Calculations on the Cl2GeI2(0 0 1) surface [#15] with r²SCAN+rVV10 yield an ionization potential of 7.0 eV.